Simulation summary

Germanium on the antimony site (Ge_Sb) (next to 4 Ga) in orthorhombic In2Ga3Sb5 (Imm2) (10% Ge) was studied in DFT-r2SCAN, where its a-axis lattice constant equals 4.400 angstrom, its length of lattice vector b equals 22.18 angstrom, its cell length c equals 6.255 angstrom, its mean dopant–neighbour distance over the 4 closest atoms equals 2.483 angstrom and its volume change per atom equals -2.509 %.

Within r²SCAN+rVV10, germanium on the antimony site (Ge_Sb) in triclinic Bi3SbSeTe5 (P1) (1 in 4) is found to have an a-axis lattice constant of 4.298 angstrom, a length of lattice vector b of 7.472 angstrom, a cell length c of 10.61 angstrom, a mean dopant–neighbour distance over the 6 closest atoms of 3.003 angstrom and a volume change per atom of -1.269 %.